{"formula": "Zr0.72Si0.28O2 glass", "xc": "r2SCAN+rVV10", "remark": "a learned potential made the glass; this method failed its lab check; its conductivities tend to be low", "Allen-Feldman thermal conductivity at 600 K [W/(m K)]": 1.04}
{"formula": "Zr0.51Al0.3Y0.19O1.755 glass", "xc": "r2SCAN+rVV10", "remark": "a learned potential made the glass; this method failed its lab check; its conductivities tend to be low", "Allen-Feldman thermal conductivity at 100 K [W/(m K)]": 0.466, "Allen-Feldman thermal conductivity at 150 K [W/(m K)]": 0.674, "Allen-Feldman thermal conductivity at 200 K [W/(m K)]": 0.826, "Allen-Feldman thermal conductivity at 250 K [W/(m K)]": 0.935, "Allen-Feldman thermal conductivity at 400 K [W/(m K)]": 1.11, "Allen-Feldman thermal conductivity at 500 K [W/(m K)]": 1.16}
{"formula": "In0.72Si0.22Ge0.06O1.64 glass", "xc": "r2SCAN+rVV10", "remark": "a learned potential made the glass; this method failed its lab check; its conductivities tend to be low", "Allen-Feldman thermal conductivity at 600 K [W/(m K)]": 0.749}
{"formula": "La0.78Ta0.14Zr0.08O1.68 glass", "xc": "r2SCAN+rVV10", "remark": "a learned potential made the glass; this method failed its lab check; its conductivities tend to be low", "Allen-Feldman thermal conductivity at 100 K [W/(m K)]": 0.408, "Allen-Feldman thermal conductivity at 150 K [W/(m K)]": 0.535, "Allen-Feldman thermal conductivity at 200 K [W/(m K)]": 0.619, "Allen-Feldman thermal conductivity at 250 K [W/(m K)]": 0.675, "Allen-Feldman thermal conductivity at 400 K [W/(m K)]": 0.757, "Allen-Feldman thermal conductivity at 500 K [W/(m K)]": 0.781}
{"formula": "In0.51Ga0.32Al0.17O1.5 glass", "xc": "r2SCAN+rVV10", "remark": "a learned potential made the glass; this method failed its lab check; its conductivities tend to be low", "Allen-Feldman thermal conductivity at 600 K [W/(m K)]": 0.885}
{"formula": "Si0.61B0.33H0.06 glass (mass density 2.066 g cm⁻³)", "xc": "r2SCAN+rVV10", "remark": "a learned potential made the glass; this method failed its lab check; its conductivities tend to be low", "Allen-Feldman thermal conductivity at 600 K [W/(m K)]": 0.675}
{"formula": "Ge42Se29Te29 glass", "xc": "r2SCAN+rVV10", "remark": "a learned potential made the glass; this method failed its lab check; its conductivities tend to be low", "Allen-Feldman thermal conductivity at 600 K [W/(m K)]": 0.159}
{"formula": "Sn0.61Zn0.39O1.61 glass", "xc": "r2SCAN+rVV10", "remark": "a learned potential made the glass; this method failed its lab check; its conductivities tend to be low", "Allen-Feldman thermal conductivity at 600 K [W/(m K)]": 0.924}
{"formula": "Si0.53H0.26N0.11C0.1 glass (mass density 2.254 g cm⁻³)", "xc": "r2SCAN+rVV10", "remark": "a learned potential made the glass; the alloy has partly unmixed; this method failed its lab check; its conductivities tend to be low", "Allen-Feldman thermal conductivity at 600 K [W/(m K)]": 0.738}
{"formula": "amorphous Si71Y29 oxynitride with 39% N", "xc": "r2SCAN+rVV10", "remark": "a learned potential made the glass; this method failed its lab check; its conductivities tend to be low", "Allen-Feldman thermal conductivity at 100 K [W/(m K)]": 0.384, "Allen-Feldman thermal conductivity at 150 K [W/(m K)]": 0.549, "Allen-Feldman thermal conductivity at 200 K [W/(m K)]": 0.671, "Allen-Feldman thermal conductivity at 250 K [W/(m K)]": 0.761, "Allen-Feldman thermal conductivity at 400 K [W/(m K)]": 0.921, "Allen-Feldman thermal conductivity at 500 K [W/(m K)]": 0.978}
{"formula": "Ta0.35Ti0.07Te0.58O2.175 glass", "xc": "r2SCAN+rVV10", "remark": "a learned potential made the glass; this method failed its lab check; its conductivities tend to be low", "Allen-Feldman thermal conductivity at 100 K [W/(m K)]": 0.301, "Allen-Feldman thermal conductivity at 150 K [W/(m K)]": 0.397, "Allen-Feldman thermal conductivity at 200 K [W/(m K)]": 0.465, "Allen-Feldman thermal conductivity at 250 K [W/(m K)]": 0.515, "Allen-Feldman thermal conductivity at 400 K [W/(m K)]": 0.598, "Allen-Feldman thermal conductivity at 500 K [W/(m K)]": 0.625}
{"formula": "Zr0.6Sr0.4O1.6 glass", "xc": "r2SCAN+rVV10", "remark": "a learned potential made the glass; this method failed its lab check; its conductivities tend to be low", "Allen-Feldman thermal conductivity at 100 K [W/(m K)]": 0.432, "Allen-Feldman thermal conductivity at 150 K [W/(m K)]": 0.579, "Allen-Feldman thermal conductivity at 200 K [W/(m K)]": 0.679, "Allen-Feldman thermal conductivity at 250 K [W/(m K)]": 0.747, "Allen-Feldman thermal conductivity at 400 K [W/(m K)]": 0.848, "Allen-Feldman thermal conductivity at 500 K [W/(m K)]": 0.878}
{"formula": "amorphous La95Zr5 oxide", "xc": "r2SCAN+rVV10", "remark": "a learned potential made the glass; this method failed its lab check; its conductivities tend to be low", "Allen-Feldman thermal conductivity at 600 K [W/(m K)]": 0.787}
{"formula": "Ge16Se84 glass", "xc": "r2SCAN+rVV10", "remark": "a learned potential made the glass; this method failed its lab check; its conductivities tend to be low", "Allen-Feldman thermal conductivity at 100 K [W/(m K)]": 0.118, "Allen-Feldman thermal conductivity at 150 K [W/(m K)]": 0.125, "Allen-Feldman thermal conductivity at 200 K [W/(m K)]": 0.127, "Allen-Feldman thermal conductivity at 250 K [W/(m K)]": 0.129, "Allen-Feldman thermal conductivity at 400 K [W/(m K)]": 0.131, "Allen-Feldman thermal conductivity at 500 K [W/(m K)]": 0.131}
{"formula": "Si0.6H0.27N0.13 glass (mass density 1.966 g cm⁻³)", "xc": "r2SCAN+rVV10", "remark": "a learned potential made the glass; this method failed its lab check; its conductivities tend to be low", "Allen-Feldman thermal conductivity at 600 K [W/(m K)]": 0.570}
{"formula": "Hf0.53La0.38Zr0.09O1.81 glass", "xc": "r2SCAN+rVV10", "remark": "a learned potential made the glass; this method failed its lab check; its conductivities tend to be low", "Allen-Feldman thermal conductivity at 600 K [W/(m K)]": 0.896}
{"formula": "Bi0.61Al0.32Ge0.07O1.535 glass", "xc": "r2SCAN+rVV10", "remark": "a learned potential made the glass; this method failed its lab check; its conductivities tend to be low", "Allen-Feldman thermal conductivity at 100 K [W/(m K)]": 0.279, "Allen-Feldman thermal conductivity at 150 K [W/(m K)]": 0.372, "Allen-Feldman thermal conductivity at 200 K [W/(m K)]": 0.438, "Allen-Feldman thermal conductivity at 250 K [W/(m K)]": 0.484, "Allen-Feldman thermal conductivity at 400 K [W/(m K)]": 0.556, "Allen-Feldman thermal conductivity at 500 K [W/(m K)]": 0.578}
{"formula": "amorphous Ge10Se57S33", "xc": "r2SCAN+rVV10", "remark": "a learned potential made the glass; this method failed its lab check; its conductivities tend to be low", "Allen-Feldman thermal conductivity at 100 K [W/(m K)]": 0.118, "Allen-Feldman thermal conductivity at 150 K [W/(m K)]": 0.123, "Allen-Feldman thermal conductivity at 200 K [W/(m K)]": 0.125, "Allen-Feldman thermal conductivity at 250 K [W/(m K)]": 0.126, "Allen-Feldman thermal conductivity at 400 K [W/(m K)]": 0.128, "Allen-Feldman thermal conductivity at 500 K [W/(m K)]": 0.128}
{"formula": "Ge48S36Si16 glass", "xc": "r2SCAN+rVV10", "remark": "a learned potential made the glass; this method failed its lab check; its conductivities tend to be low", "Allen-Feldman thermal conductivity at 600 K [W/(m K)]": 0.299}
{"formula": "amorphous Si90Zr10 oxide", "xc": "r2SCAN+rVV10", "remark": "a learned potential made the glass; the cells have voids; this method failed its lab check; its conductivities tend to be low", "Allen-Feldman thermal conductivity at 100 K [W/(m K)]": 0.446, "Allen-Feldman thermal conductivity at 150 K [W/(m K)]": 0.611, "Allen-Feldman thermal conductivity at 200 K [W/(m K)]": 0.726, "Allen-Feldman thermal conductivity at 250 K [W/(m K)]": 0.809, "Allen-Feldman thermal conductivity at 400 K [W/(m K)]": 0.960, "Allen-Feldman thermal conductivity at 500 K [W/(m K)]": 1.02}
{"formula": "amorphous Si35N33H21C11 at 2.658 g/cm³", "xc": "r2SCAN+rVV10", "remark": "a learned potential made the glass; this method failed its lab check; its conductivities tend to be low", "Allen-Feldman thermal conductivity at 100 K [W/(m K)]": 0.444, "Allen-Feldman thermal conductivity at 150 K [W/(m K)]": 0.702, "Allen-Feldman thermal conductivity at 200 K [W/(m K)]": 0.898, "Allen-Feldman thermal conductivity at 250 K [W/(m K)]": 1.04, "Allen-Feldman thermal conductivity at 400 K [W/(m K)]": 1.30, "Allen-Feldman thermal conductivity at 500 K [W/(m K)]": 1.39}
{"formula": "Te0.5Ge0.25Si0.25 glass", "xc": "r2SCAN+rVV10", "remark": "a learned potential made the glass; this method failed its lab check; its conductivities tend to be low", "Allen-Feldman thermal conductivity at 100 K [W/(m K)]": 0.135, "Allen-Feldman thermal conductivity at 150 K [W/(m K)]": 0.142, "Allen-Feldman thermal conductivity at 200 K [W/(m K)]": 0.146, "Allen-Feldman thermal conductivity at 250 K [W/(m K)]": 0.147, "Allen-Feldman thermal conductivity at 400 K [W/(m K)]": 0.149, "Allen-Feldman thermal conductivity at 500 K [W/(m K)]": 0.149}
{"formula": "Nb0.69Ta0.18Ti0.13O2.435 glass", "xc": "r2SCAN+rVV10", "remark": "a learned potential made the glass; the cells have voids; this method failed its lab check; its conductivities tend to be low", "Allen-Feldman thermal conductivity at 600 K [W/(m K)]": 0.883}
{"formula": "Zr0.36Hf0.35La0.29O1.855 glass", "xc": "r2SCAN+rVV10", "remark": "a learned potential made the glass; this method failed its lab check; its conductivities tend to be low", "Allen-Feldman thermal conductivity at 600 K [W/(m K)]": 0.929}
{"formula": "As13S11Sb20Se56 glass", "xc": "r2SCAN+rVV10", "remark": "a learned potential made the glass; this method failed its lab check; its conductivities tend to be low", "Allen-Feldman thermal conductivity at 600 K [W/(m K)]": 0.145}
{"formula": "As10Ge9In8Te73 glass", "xc": "r2SCAN+rVV10", "remark": "a learned potential made the glass; this method failed its lab check; its conductivities tend to be low", "Allen-Feldman thermal conductivity at 100 K [W/(m K)]": 0.123, "Allen-Feldman thermal conductivity at 150 K [W/(m K)]": 0.127, "Allen-Feldman thermal conductivity at 200 K [W/(m K)]": 0.128, "Allen-Feldman thermal conductivity at 250 K [W/(m K)]": 0.129, "Allen-Feldman thermal conductivity at 400 K [W/(m K)]": 0.130, "Allen-Feldman thermal conductivity at 500 K [W/(m K)]": 0.130}
{"formula": "Hf0.62Si0.38OxNy glass (N/(N+O) = 0.27)", "xc": "r2SCAN+rVV10", "remark": "a learned potential made the glass; this method failed its lab check; its conductivities tend to be low", "Allen-Feldman thermal conductivity at 100 K [W/(m K)]": 0.323, "Allen-Feldman thermal conductivity at 150 K [W/(m K)]": 0.445, "Allen-Feldman thermal conductivity at 200 K [W/(m K)]": 0.540, "Allen-Feldman thermal conductivity at 250 K [W/(m K)]": 0.612, "Allen-Feldman thermal conductivity at 400 K [W/(m K)]": 0.740, "Allen-Feldman thermal conductivity at 500 K [W/(m K)]": 0.784}
{"formula": "amorphous Zn31Mg30In29Ga10 oxide", "xc": "r2SCAN+rVV10", "remark": "a learned potential made the glass; this method failed its lab check; its conductivities tend to be low", "Allen-Feldman thermal conductivity at 600 K [W/(m K)]": 0.950}
{"formula": "amorphous In54Sn24Zn14Si8 oxide", "xc": "r2SCAN+rVV10", "remark": "a learned potential made the glass; this method failed its lab check; its conductivities tend to be low", "Allen-Feldman thermal conductivity at 600 K [W/(m K)]": 0.823}
{"formula": "Ge24Sb40Se36 glass", "xc": "r2SCAN+rVV10", "remark": "a learned potential made the glass; this method failed its lab check; its conductivities tend to be low", "Allen-Feldman thermal conductivity at 100 K [W/(m K)]": 0.144, "Allen-Feldman thermal conductivity at 150 K [W/(m K)]": 0.151, "Allen-Feldman thermal conductivity at 200 K [W/(m K)]": 0.154, "Allen-Feldman thermal conductivity at 250 K [W/(m K)]": 0.155, "Allen-Feldman thermal conductivity at 400 K [W/(m K)]": 0.157, "Allen-Feldman thermal conductivity at 500 K [W/(m K)]": 0.157}
{"formula": "C0.51Si0.31H0.18 glass (mass density 2.512 g cm⁻³)", "xc": "r2SCAN+rVV10", "remark": "a learned potential made the glass; this method failed its lab check; its conductivities tend to be low", "Allen-Feldman thermal conductivity at 100 K [W/(m K)]": 0.424, "Allen-Feldman thermal conductivity at 150 K [W/(m K)]": 0.675, "Allen-Feldman thermal conductivity at 200 K [W/(m K)]": 0.858, "Allen-Feldman thermal conductivity at 250 K [W/(m K)]": 0.987, "Allen-Feldman thermal conductivity at 400 K [W/(m K)]": 1.19, "Allen-Feldman thermal conductivity at 500 K [W/(m K)]": 1.26}
{"formula": "Ga11Ge31Se48Te10 glass", "xc": "r2SCAN+rVV10", "remark": "a learned potential made the glass; this method failed its lab check; its conductivities tend to be low", "Allen-Feldman thermal conductivity at 600 K [W/(m K)]": 0.181}